Simulation summary

With HSE06, we obtain for an atomically thin sheet of SSeZr (both in-plane lattice constants changed by +1%) a calculated direct gap E_g,dir of 2.079 eV.